compound; space group; case; functional; remark; mean electron mass [m_e]; observed
K2Ge2Se5; C2/c, No. 15; -; LDA; -; 0.36; -
K3NaS2O8; P-3m1; +1.2% biaxial strain in the (10-10) plane; GGA-PBEsol; -; 0.51; -
ordered Ge0.5Si0.5O2; C2, No. 5; at 4 GPa; GGA-PBEsol; -; 0.53; -
Mg2SnGeO6; R3; -1% biaxial strain in the (11-20) plane; GGA-PBE; -; 0.32; -
LiCH3S3; Pna21; -; r2SCAN+D4; doubtful; 6.25; -
H2S; P42nm; -; LDA; -; 0.35; -
anatase-type tin(IV) oxide; -; at 9 GPa; GGA-PBE; -; 0.25; SnO2 (P42/mnm) at ambient pressure: electron mass = 0.3 m_e (density-of-states)
PtZrTiS6; -; sheet; GGA-PBE; -; 1.37; -
Y2Ge2O5; P-3m1, No. 164; -; rVV10; -; 0.41; -
ordered Ge0.25Si0.75O2; C2/m, No. 12; under uniaxial strain of +2% in the [001] direction; r²SCAN; -; 0.47; -
Pb6OSe5; C2/m, No. 12; -; r²SCAN; doubtful; 0.16; -
Cu4In3AlO8; P2/m, No. 10; -; r²SCAN; -; 0.51; -